First-principles data

Crystal; Method; Remark; E_ads (vs. isolated atom, negative = bound) [eV]
single Mo adatom on Cu(111) with In in a quarter of its top layer; GGA-PBEsol; "the same calculation in r2SCAN+rVV10 missed its lab check on metal adatoms; functionals disagree on its spin; the added element's arrangement is assumed"; -3.428
isolated Ir adatom on Ir(111) with 0.25 ML of Ru substituted into the surface layer; RPBE; "the same calculation in r2SCAN+rVV10 missed its lab check on metal adatoms; the added element's arrangement is assumed"; -4.835
single Cu adatom on a 1-ML pseudomorphic Pd overlayer on Ru(0001); GGA-PBEsol; "the same calculation in r2SCAN+rVV10 missed its lab check on metal adatoms; the added element's arrangement is assumed"; -3.087
a single Mo adatom on one layer of pseudomorphic Pt on W(110); GGA-PBEsol; "the same calculation in r2SCAN+rVV10 missed its lab check on metal adatoms; functionals disagree on its spin; the added element's arrangement is assumed"; -4.400
Mo/Co(0001) (single Mo adatom, 0.25 ML N); r²SCAN+rVV10; "this method missed its lab check on metal adatoms; a lower site may have been missed; the adatom is metastable, as it's lower once it enters or rearranges the surface; the added element's arrangement is assumed"; -5.810
a single Mo adatom on Ta(110) with Ni in a quarter of its top layer; RPBE; "the same calculation in r2SCAN+rVV10 missed its lab check on metal adatoms; the added element's arrangement is assumed"; -4.683
Au/β-Mo2N(001) (single adatom, clean surface); rev-vdW-DF2; the same calculation in r2SCAN+rVV10 missed its lab check on metal adatoms; -3.758
single Ni adatom on bare Ti-terminated TiN(111); RPBE; "the same calculation in r2SCAN+rVV10 missed its lab check on metal adatoms; the slab's magnetism may be an artefact"; -4.151
lone Ir atom adsorbed on Mo(110) with both in-plane lattice constants expanded by 3%; r²SCAN+rVV10; this method missed its lab check on metal adatoms; -7.510
single Rh adatom on diamond(111), with one H on each top C atom; r²SCAN+rVV10; "this method missed its lab check on metal adatoms; it has partly or wholly broken a bond of the surface"; -1.543
a single Cu adatom on bare RuAl(110); RPBE; the same calculation in r2SCAN+rVV10 missed its lab check on metal adatoms; -2.677
isolated Rh adatom on Rh(111) with 0.25 ML of In substituted into the surface layer; RPBE; "the same calculation in r2SCAN+rVV10 missed its lab check on metal adatoms; the added element's arrangement is assumed"; -3.701